First-principles data

AuSbS [P2<sub>1</sub>3, no. 198]; DFT (r2SCAN); R(450 nm): 42 %; R(550 nm): 40 %; R(633 nm): 46 %; R(650 nm): 49 %
ZrV<sub>2</sub>F<sub>8</sub> [C2/m, no. 12]; r²SCAN+U; magnetic moment: 0.00 μB per atom
SrBiO3 [C2/m]; DFT (r2SCAN); shear modulus G: 49.4 GPa; Young's modulus (Y): 130 GPa; negative ratio of transverse to axial strain: 0.32; density ρ: 7.33 g/cc; K: 120 GPa; universal anisotropy: 0.66
TiRh<sub>3</sub> [P6<sub>3</sub>/mmc, no. 194]; DFT (r2SCAN); smallest rhodium–rhodium separation d<sub>min</sub>: 2.68 angstrom; distance between the nearest titanium and rhodium atoms: 2.68 angstrom
TcSbO2F8 [P21/c]; r²SCAN+rVV10; mean Bader basin volume V<sub>Bader</sub> of Tc: 8.9 Å3; mean Bader basin volume V<sub>Bader</sub> of Sb: 8.2 Å3; mean Bader basin volume V<sub>Bader</sub> of O: 15.3 Å3; mean Bader basin volume V<sub>Bader</sub> of F: 14.6 Å3
Nb<sub>4</sub>Pd<sub>3</sub>Se<sub>12</sub> [C2/m, no. 12]; r²SCAN+rVV10; mean Bader charge on palladium atoms: 0.00 e; mean Bader charge on niobium atoms: 1.66 e; mean Bader charge on selenium atoms: -0.55 e
SrGdCuTeS2 [Cmcm]; r²SCAN+rVV10; distance between the nearest copper and sulfur atoms: 2.32 angstrom; distance between the nearest copper and tellurium atoms: 2.62 angstrom; distance between the nearest gadolinium and sulfur atoms: 2.78 angstrom; distance between the nearest strontium and sulfur atoms: 3.03 angstrom
Tl<sub>2</sub>NiPd<sub>3</sub>Se<sub>6</sub> [P-3m1, no. 164]; DFT (r2SCAN); V<sub>zz</sub>(Se): -6.07 ×10²¹ V/m²; (V<sub>xx</sub> − V<sub>yy</sub>)/V<sub>zz</sub> at the Se site: 0.05